Computed values

[HSE] N substituting for O near the a-HfO2/a-InGa3Zn2O8 interface, 1.5 Å into the amorphous InGa3Zn2O8 from interface 1, at a site bonded to 2 Ga + 1 Hf (remark: one site in one model; one charge is only metastable; the glass itself may hold the carrier; includes a wider rearrangement of the stack; not converged with the cell's size; this method missed its lab check; includes rebonding): vertical level above valence band of amorphous InGa3Zn2O8 (charge 0 to +1) = 0.44 eV, relaxation energy after the vertical transition (charge 0 to +1) = 2.99 eV, mass-weighted displacement ΔQ between the charge states (+1/0) = 32.8 amu^½ Å
[RPBE//rev-vdW-DF2] NH3* → NH2* + H* on Mo(321) precovered with 1.2 C6H6/nm², 1.67 nm² cell (remark: the clean surface's cell may differ in width): energy of the transition state less that on the clean surface, both relative to the gas = 0.07 eV
[harmonic transition-state theory on rev-vdW-DF2] the reaction H2* → 2 H* on Si-terminated tetragonal WSi2(112) precovered with 14.5 Si per nm², 1.24 nm² cell (remark: this method missed its lab check on clean surfaces' barriers; the surface itself rearranges; the layer rearranges into a lower form than its reference; an adsorbed state may be short-lived; the search may have missed a lower arrangement of the layer): log10 of the forward rate constant in s⁻¹ (200 °C) = 4.2, log10 of the forward rate constant in s⁻¹ (300 °C) = 5.0, log10 of the forward rate constant in s⁻¹ (400 °C) = 5.6
[ωB97M-V//ωB97X-D3(BJ)] gas-phase dissociation ScH(iPr)2⁺ → Sc(iPr)2 + H⁺ (remark: not checked against measurements): dissociation energy at 0 K = 9.77 eV
[HSE06 on r2SCAN geometries] amorphous Ga-Zn oxide (Ga:Zn = 2:1), Ga atom (bonded to 4 O; 3.16 Å from the defect) at interstitial H (charge -1; as a hydroxyl; nearest metals Ga at 2.4 Å, Ga at 2.6 Å, Ga at 2.8 Å, Ga at 2.9 Å and Ga at 3.1 Å) (remark: such values missed their lab check; a learned potential made the glass; metals trap two of the electrons): quadrupole coupling C_Q of ⁷¹Ga = 18.6 MHz
[HSE06-D3(BJ)//r2SCAN+rVV10] c(4×4)α reconstruction of clean GaAs(001), reaction Sb2(g) → Sb2* (adsorption of a growth species), 1.28 nm² cell (remark: not checked against measurements): adsorption energy (negative if bound) = -2.44 eV
[r²SCAN] 4H-SiC (space group P6_3mc, hexagonal), carbon–oxygen complex (C(i)–O(i)), 4H polytype, charge -2, C1 symmetry, atom: the defect's C, with 1 O, 1 C and 2 Si as neighbours: on-site force constant (stiffest axis, with all other atoms held) = 55.0 eV/Å², on-site force constant (middle axis, with all other atoms held) = 30.3 eV/Å², on-site force constant (softest axis, with all other atoms held) = 19.7 eV/Å²
[LAK on r2SCAN geometries] a-In-Zn-O (cation ratio In:Zn = 2:1), Zn atom (bonded to 4 O; 2.60 Å from the defect) at interstitial H (charge +1; as a hydroxyl; nearest metals Zn at 2.4 Å, Zn at 2.6 Å, In at 2.7 Å, In at 2.9 Å and In at 2.9 Å) (remark: such values missed their lab check; a learned potential made the glass; the sign means little, as η is near 1): quadrupole coupling C_Q of ⁶⁷Zn = 27.8 MHz